formula & space group & method & CBM effective mass [m_0] \\
\hline
Cu$_2$ZrBr$_6$ & R$\bar{3}$ & r2SCAN+rVV10 & 1.95 \\
ScGaO3 & P63cm & r2SCAN & 0.46 \\
chalcopyrite silver thioaluminate & I$\bar{4}$2d & r2SCAN & 0.25 \\
Cs2RhH5 & P4/mmm & r2SCAN & 0.33 \\